DFT results

formula & space group & method & formation enthalpy [eV/atom] \\
\hline
HfTiCu & I4mm & DFT (r2SCAN) & -0.12 \\